DFT results

[Meep, on r2SCAN with the gap of HSE06] Ge1 O6 Sn2 Ti1 (R3m): flat-lens zone efficiency at λ = 633 nm = 65 %
[Meep, on r2SCAN with the gap of HSE06] Bi₂WO₆ (bismuth tungstate) (Aea2): flat-lens zone efficiency at λ = 633 nm = 49 %